Simulation summary

| formula | symmetry | system | method | remark | result |
|---|---|---|---|---|---|
| A15 Nb$_{3}$Pt | Pm$\bar{3}$n, cubic | - | GGA-PBEsol | - | bulk modulus 225 GPa |
| hexagonal AsCaCdH | P6$_{3}$mc, hexagonal | ε_[11$\bar{2}$0] = +0.5%, uniaxial | GGA-PBEsol | - | theoretical smallest direct gap 1.174 eV |
| tetragonal Au$_{2}$InSn$_{3}$ | P$\bar{4}$m2, tetragonal | - | SOGGA | - | formation energy -0.19 eV per atom |
| rhombohedral Ba$_{2}$CuIr | R3m, rhombohedral | ε$_{biax}$ = -0.75% in the (0001) plane | HSE06 | - | volume 35.3 Å³ per atom |
| monoclinic Al$_{4}$FeIr$_{6}$Mn | C2/m, monoclinic | - | MACE-MPA-0 (machine-learned potential) | - | highest zone-centre vibration of the computed cell 357.1 cm⁻¹; energy of mixing from MnIr3Al2 and FeIr3Al2 in the P-3m1 structure -1.302 meV/atom |
| orthorhombic AgCd$_{2}$InS$_{2}$Se$_{2}$ | Fmm2, orthorhombic | - | GGA-PBEsol | - | formation energy -0.50 eV per atom |
| delafossite CoO$_{2}$Pd | - | ε$_{biax}$ = +1.2% in the (0001) plane | LDA | - | volume 10.0 Å³ per atom |
| monoclinic Hg$_{3}$MgS$_{4}$ | C2/m, monoclinic | - | SevenNet-l3i5 (machine-learned potential) | - | lowest optical phonon at the zone centre (negative if imaginary) -56.87 cm⁻¹ |
| orthorhombic CdIr$_{3}$ | Imm2, orthorhombic | - | HSE12 | - | density of states within about 0.4 eV of the Fermi level 0.432 states/eV per atom |
| monoclinic zirconium triselenide (ZrSe$_{3}$) | P2$_{1}$/m, monoclinic | - | HSE03+SOC | - | theoretical smallest direct gap 1.110 eV |
| tetragonal ILaO$_{4}$Sb$_{2}$ | P4/mmm, tetragonal | - | GGA-PBEsol | - | lowest optical phonon at the zone centre (negative if imaginary) 42.69 cm⁻¹ |
| cubic AsLiMg | F$\bar{4}$3m, cubic | - | SCAN0 | - | theoretical smallest direct gap 3.511 eV |
| MgSc2HfN4 | P2/m | +2% uniaxial strain along [100] | r²SCAN | - | lowest optical phonon at the zone centre (negative if imaginary) 113.4 cm⁻¹ |
| tetragonal Al$_{5}$Rh | I4/mcm, tetragonal | - | r²SCAN | - | volume 16.4 Å³ per atom |
| hexagonal AgAsSr | P$\bar{6}$m2, hexagonal | - | r²SCAN | - | lattice constant a 4.492 Å; lattice constant c 4.351 Å; density 5.907 g/cm³; mean distance to the nearest neighbour 2.857 Å; mean distance from Ag to its 3 nearest neighbours 2.593 Å |
| monoclinic GePbS$_{2}$Se$_{2}$ | C2/m, monoclinic | - | rVV10 | - | formation energy -0.12 eV per atom |
| ReRh2 | Cmcm | -1% biaxial strain in the (010) plane | HSE06 | - | volume 13.5 Å³ per atom |
| hexagonal InO$_{2}$Y | P6$_{3}$/mmc, hexagonal | - | GGA-PBEsol | - | volume 16.5 Å³ per atom |
| monoclinic Al$_{4}$S$_{3}$Se$_{3}$ | Cm, monoclinic | +1% strain along [001], no Poisson relaxation | r²SCAN+D3(BJ) | - | energy relative to the unstrained cell 0.860 meV/atom; uniaxial stress, positive in tension 1.283 GPa |
| Ge7Si9 | P3m1 | - | HSE06 | - | theoretical band gap 0.85 eV |
| Li2HgSnTe4 | I-42m | - | r²SCAN | - | formation energy -0.58 eV per atom |
| rhombohedral CdS$_{3}$Zn$_{2}$ | R3m, rhombohedral | - | Stillinger-Weber (force field) | - | volume 21.4 Å³ per atom |
| trigonal HfO$_{8}$SrV$_{2}$ | P$\bar{3}$m1, trigonal | - | TM | - | formation energy -2.86 eV per atom |
| Sn3Si5 | I-42m | - | GGA-PBEsol | - | transverse speed of sound in a polycrystal 3.211 km/s; elastic Debye temperature 362.8 K |
| tetragonal AgCuIn$_{2}$Te$_{4}$ | I$\bar{4}$2m, tetragonal | ε$_{biax}$ = +1% in the (001) plane | PET-OMat-S (machine-learned potential) | - | lowest optical phonon at the zone centre (negative if imaginary) 36.88 cm⁻¹ |
| Rh2CuAl3 | Cmmm | - | GGA-PBEsol | - | density of states within about 0.2 eV of the Fermi level 0.415 states/eV per atom |
| Mg2RuGa3 | R-3m | -3% biaxial strain in the (0001) plane | GGA-PBEsol | - | volume 15.6 Å³ per atom |
| monoclinic Ag$_{3}$Ba$_{2}$In | Cm, monoclinic | - | GGA-PBEsol | without LO-TO splitting | highest zone-center phonon 129 cm⁻¹ |
| monoclinic AlInO$_{6}$Y$_{2}$ | Cm, monoclinic | ε$_{biax}$ = -2% in the (100) plane | r²SCAN+rVV10 | - | energy relative to the unstrained cell 9.321 meV/atom; mean in-plane stress, positive in tension -5.993 GPa |
| NaRa2O6I | Fm-3m | - | r²SCAN+D3(BJ) | doubtful | hole mass (harmonic mean over directions) 2.460 m_e |
| tetragonal AlN$_{2}$Sc | P$\bar{4}$m2, tetragonal | ε$_{biax}$ = +1% in the (001) plane | evGW0@r²SCAN | - | theoretical smallest direct gap 4.558 eV |
| chalcopyrite silver aluminium sulfide | - | - | r²SCAN+D3(BJ) | doubtful: it includes the strain energy of another functional's geometry | formation energy -0.95 eV per atom |